Relaxed structures from a DFT study of the gas-phase ligand exchange Hf(N(CH3)2)4 + BCl3 → Hf(N(CH3)2)3Cl + BCl2N(CH3)2

They can include metastable forms and fragments. Learned potentials proposed many of the starting structures.

An intermediate (1 B, 8 C, 3 Cl, 24 H, 1 Hf and 4 N atoms, singlet), relaxed in ωB97X-D3(BJ):
41
pbc="F F F"
Hf -0.258 -0.116 -0.223
C 2.84 -0.594 0.066
H 2.655 -0.047 1.004
H 3.604 -0.025 -0.501
H 3.292 -1.568 0.34
N 1.621 -0.76 -0.693
C 1.859 -1.451 -1.949
H 2.56 -0.887 -2.596
H 0.918 -1.575 -2.507
H 2.292 -2.458 -1.786
C -1.868 -0.987 2.199
H -2.541 -1.13 1.34
H -1.782 -1.957 2.728
H -2.357 -0.273 2.891
N -0.573 -0.498 1.758
C 0.335 -0.316 2.868
H 1.307 0.076 2.529
H 0.535 -1.268 3.398
H -0.065 0.399 3.615
C -1.209 -2.754 -0.784
H -2.081 -3.24 -0.304
H -0.386 -2.771 -0.046
H -0.891 -3.39 -1.634
N -1.504 -1.393 -1.202
C -2.575 -1.321 -2.165
H -3.519 -1.738 -1.759
H -2.765 -0.278 -2.454
H -2.335 -1.89 -3.086
C 0.016 2.762 1.335
H -0.956 2.439 1.722
H 0.8 2.425 2.028
H 0.037 3.863 1.282
N 0.259 2.179 0
C 1.608 2.577 -0.451
H 1.843 2.109 -1.413
H 2.351 2.251 0.29
H 1.668 3.673 -0.558
Cl -1.081 4.256 -1.413
B -0.836 2.514 -1.012
Cl -0.42 1.464 -2.536
Cl -2.4 1.696 -0.32
